Computed values

hybrid DFT (HSE06) gives K2TaNbO6 [Imm2] a mixing enthalpy with respect to Amm2 KNbO3 and Amm2 KTaO3 of 3.706 meV/atom.